Computed values

compound, system, method, remark, molecular adsorption energy (negative if bound) [eV]
a-SiO2 with a surface OH coverage of 4.1 per nm², "pentakis(dimethylamido)tantalum adsorbed on a full inhibitor layer of acetic acid (bound by AcOH + OH* → C2H3O2* + H2O; 3.4 per nm²), less one molecule per cell,, in-plane cell area 1.45 nm²", rev-vdW-DF2//r2SCAN+rVV10, not checked against measurements; one patch of a glass that a learned potential made; the slab has a lower form, -0.72